DFT results

## Sn3Ge3Si4 (Cm), neutral Sn vacancy (next to 4 Si), 30-atom cell
PBEsol results
average outward movement of the atoms coordinating the defect site: -0.788 angstrom
maximum change in position of a host atom: 2.526 angstrom

## IrAl (P3m1), neutral Ir vacancy (V_{Ir}) (site 2 of 4), biaxial ε∥ = -3% on (0001), 32 atoms/cell
PBE results
average outward movement of the atoms coordinating the defect site: -0.039 angstrom
maximum change in position of a host atom: 0.125 angstrom

## alpha-PbO2-type SnO2 (Pbcn), neutral Sn vacancy, 48-atom cell
r2SCAN results
average outward movement of the atoms coordinating the defect site: 0.037 angstrom
maximum change in position of a host atom: 0.210 angstrom

## LiMgH3 (R3c), neutral Mg-on-Li antisite defect (Mg_{Li}), calculated in a cell of 70 atoms
PBE results
average outward movement of the atoms coordinating the defect site: -0.028 angstrom
maximum change in position of a host atom: 0.113 angstrom

## ordered Ga0.5Al0.5N (P3m1), neutral Ga vacancy (V_{Ga}), calculated in a cell of 36 atoms
PBEsol results
average outward movement of the atoms coordinating the defect site: 0.169 angstrom
maximum change in position of a host atom: 0.189 angstrom

## Heusler MnCo2Si, neutral Mn vacancy (V_{Mn}), calculated in a cell of 32 atoms
LDA results
average outward movement of the atoms coordinating the defect site: -0.006 angstrom
maximum change in position of a host atom: 0.037 angstrom

## Bi2O2Se (I4/mmm), neutral Bi vacancy, 25-atom cell
PBEsol results
average outward movement of the atoms coordinating the defect site: 0.145 angstrom
maximum change in position of a host atom: 0.147 angstrom

## C15 ScAl2 (Fd-3m), neutral Al-on-Sc antisite defect (Al_{Sc}), calculated in a cell of 24 atoms
r2SCAN results
average outward movement of the atoms coordinating the defect site: 0.006 angstrom
maximum change in position of a host atom: 0.109 angstrom

## ordered Hf0.5Zr0.5O2 (P2_1/c), neutral Zr vacancy (V_{Zr}), calculated in a cell of 36 atoms
PBEsol results
average outward movement of the atoms coordinating the defect site: 0.167 angstrom
maximum change in position of a host atom: 0.406 angstrom

## Mg2GeSiN4 (Pc), neutral N vacancy (V_{N}) (site 4 of 4), calculated in a cell of 32 atoms
LDA results
average outward movement of the atoms coordinating the defect site: -0.045 angstrom
maximum change in position of a host atom: 0.126 angstrom

## ordered YTe0.5Se0.5 (R-3m), neutral Se vacancy (V_{Se}), calculated in a cell of 28 atoms
PBEsol results
average outward movement of the atoms coordinating the defect site: -0.065 angstrom
maximum change in position of a host atom: 0.078 angstrom

## ordered Ta0.5Nb0.5P (Imm2), neutral Nb-on-Ta antisite defect (Nb_{Ta}), calculated in a cell of 32 atoms
r2SCAN results
average outward movement of the atoms coordinating the defect site: 0.004 angstrom
maximum change in position of a host atom: 0.004 angstrom

## Cr3Ge (Pm-3n), neutral Cr vacancy, 32-atom cell
PBEsol results
average outward movement of the atoms coordinating the defect site: -0.018 angstrom
maximum change in position of a host atom: 0.111 angstrom

## PdZnAl4 (I222), neutral Pd vacancy (V_{Pd}), biaxial ε∥ = -1.2% on (100), 24 atoms/cell
PBE results
average outward movement of the atoms coordinating the defect site: -0.061 angstrom
maximum change in position of a host atom: 0.251 angstrom

## GaIn6P7 (R3m), neutral In vacancy (site 2 of 6), 42-atom cell
PBEsol results
average outward movement of the atoms coordinating the defect site: -0.301 angstrom
maximum change in position of a host atom: 0.384 angstrom

## PdSeS (P2_1/c), neutral Pd vacancy (V_{Pd}) (site 2 of 2), calculated in a cell of 24 atoms
rev-vdW-DF2 results
average outward movement of the atoms coordinating the defect site: 0.053 angstrom
maximum change in position of a host atom: 0.289 angstrom

## Na2NiAlF7 (Imma), neutral Ni vacancy, 44-atom cell
PBEsol results
average outward movement of the atoms coordinating the defect site: 0.118 angstrom
maximum change in position of a host atom: 0.437 angstrom

## Cd3SeTe2 (P63mc), neutral Se vacancy, 36-atom cell
PBE results
average outward movement of the atoms coordinating the defect site: 0.039 angstrom
maximum change in position of a host atom: 0.867 angstrom

## Ru2CoNiAl4 (R-3m), neutral Co vacancy (V_{Co}), calculated in a cell of 32 atoms
PBEsol results
average outward movement of the atoms coordinating the defect site: -0.028 angstrom
maximum change in position of a host atom: 0.038 angstrom

## graphite (C) (P6_3/mmc), neutral single vacancy (V_{C}) (site 2 of 2), biaxial ε∥ = +3% on (0001), 48 atoms/cell
rVV10 results
remark: doubtful: the cell's symmetry or starting geometry may have kept it from a lower structure
average outward movement of the atoms coordinating the defect site: 0.125 angstrom
maximum change in position of a host atom: 0.125 angstrom

## MoReS3Se (P3m1), neutral Re vacancy (V_{Re}), calculated in a cell of 24 atoms
PBE+D3(BJ) results
average outward movement of the atoms coordinating the defect site: -0.101 angstrom
maximum change in position of a host atom: 0.160 angstrom

## BiSb3Te6 (Cm), neutral Te vacancy (V_{Te}) (site 4 of 6), calculated in a cell of 30 atoms
PBE+D3(BJ) results
average outward movement of the atoms coordinating the defect site: -0.147 angstrom
maximum change in position of a host atom: 0.169 angstrom

## Sr3CaSi8 (R32), neutral Si vacancy (site 2 of 2), 24-atom cell
r2SCAN results
average outward movement of the atoms coordinating the defect site: -0.032 angstrom
maximum change in position of a host atom: 0.406 angstrom

## ordered Na0.5Li0.5S (P3m1), neutral Li vacancy (V_{Li}) (site 2 of 4), calculated in a cell of 48 atoms
PBE results
average outward movement of the atoms coordinating the defect site: 0.140 angstrom
maximum change in position of a host atom: 0.203 angstrom